Calculated properties

NaAlS2 (P-3m1)
functional: r²SCAN
ρ_calc: 2.64 g/cm3
signed distance to the hull of all other phases (positive above): 48 meV per atom
crystal binding energy relative to isolated atoms: 4.02 eV atom⁻¹